[DD-PBE0 on HSE06 geometries] diamond cubic Si (Fd-3m), In on Si's site next to Se on Si's site, charge 0, spin 1/2, about C3v symmetry, nucleus: Si with 4 Si at 2.35 to 2.36 Å, 5.82 Å from the atom with the most spin, mean of 3 alike (remark: probably depends on the cell's size): local spin population from Voronoi analysis = 0.004 electrons
[PBEsol on HSE06 geometries] monoclinic hafnium oxide (#14), calcium substituting for hafnium paired with tantalum substituting for hafnium, charge 0, spin 1/2, about C1 symmetry, nucleus: Hf with 7 O at 2.04 to 2.26 Å, 3.98 Å from the atom with the most spin (remark: this charge is never the stable one): local spin population from Voronoi analysis = 0.007 electrons
[r²SCAN on HSE06 geometries] 3C-silicon carbide (#216), magnesium substituting for silicon, 3C polytype, charge +1, spin 3/2, about Td symmetry, nucleus: Si with 4 C at 1.88 Å, 4.61 Å from the atom with the most spin, mean of 12 alike: local spin population from Voronoi analysis = 0.005 electrons
[r²SCAN on HSE06 geometries] A-type lanthanum oxide, nickel substituting for lanthanum, charge -1, spin 1, about C3v symmetry, nucleus: La with 7 O at 2.37 to 2.86 Å, 3.94 Å from the atom with the most spin, mean of 6 alike: local spin population from Voronoi analysis = 0.002 electrons
[PBEsol on HSE06 geometries] HfSiO4 (hafnium silicate) (#141), phosphorus substituting for silicon paired with titanium substituting for hafnium, charge -1, spin 1, about Cs symmetry, nucleus: Si with 4 O at 1.60 to 1.63 Å, 3.51 Å from the atom with the most spin: local spin population from Voronoi analysis = 0.008 electrons
[r²SCAN on HSE06 geometries] diamond (carbon), aluminum at a substitutional site paired with beryllium at a substitutional site, charge 0, spin 1/2, about Cs symmetry, nucleus: C with 3 C at 1.51 to 1.58 Å, 1 Be at 1.64 Å and 1 Al at 2.17 Å, 4.11 Å from the atom with the most spin: local spin population from Voronoi analysis = 0.034 electrons
[HSE] bixbyite indium oxide (#206), molybdenum substituting for indium paired with nitrogen substituting for oxygen, charge +1, spin 1/2, on the In site with 6 O at a mean 2.19 Å, about C1 symmetry, nucleus: Mo with 1 N at 1.76 Å and 5 O at 1.99 to 2.21 Å, part of the defect and with the most spin: local spin population from Voronoi analysis = 0.881 electrons, local s-channel spin population (PAW-sphere projection) = 0.004 electrons, atomic d spin population ρd (PAW sphere) = 0.798 electrons, f-orbital spin population in the atom's PAW sphere = 0.001 electrons
[PBEsol on HSE06 geometries] alpha-alumina, carbon substituting for oxygen paired with carbon substituting for oxygen, charge +1, spin 1/2, about C1 symmetry, nucleus: Al with 5 O at 1.86 to 1.98 Å and 1 C at 2.04 Å, 2.04 Å from the atom with the most spin: local spin population from Voronoi analysis = 0.034 electrons
[PBEsol on HSE06 geometries] quartz (silica) (#154), magnesium substituting for silicon paired with magnesium substituting for silicon, charge -1, spin 1/2, about C1 symmetry, nucleus: Si with 4 O at 1.56 to 1.64 Å, 3.88 Å from the atom with the most spin: local spin population from Voronoi analysis = 0.004 electrons
[r²SCAN on HSE06 geometries] HfZrO4 (Pc), S on O's site, polar orthorhombic phase, Hf and Zr in alternate (001) planes, charge -1, spin 1/2, on the O site with 1 Hf and 2 Zr at a mean 2.11 Å, about C1 symmetry, nucleus: Zr with 7 O at 2.09 to 2.22 Å, 3.19 Å from the atom with the most spin: local spin population from Voronoi analysis = 0.179 electrons
[r²SCAN on HSE06 geometries] Ge (germanium), vanadium in an interstitial position, at the measured lattice, charge +2, spin 3/2, about Td symmetry, nucleus: Ge with 4 Ge at 2.44 to 2.52 Å and 1 V at 2.58 Å, 2.58 Å from the atom with the most spin, mean of 4 alike: local spin population from Voronoi analysis = 0.008 electrons
[HSE] beta-Si3N4 (P63/m), vanadium (V, which isn't a vacancy) on Si's site, charge -1, spin 1, about Cs symmetry, nucleus: Si with 4 N at 1.68 to 1.75 Å, 2.95 Å from the atom with the most spin: local spin population from Voronoi analysis = 0.004 electrons, local s-channel spin population (PAW-sphere projection) = 0.003 electrons, atomic p spin population ρp (PAW sphere) = 0.002 electrons, atomic d spin population ρd (PAW sphere) = 0.001 electrons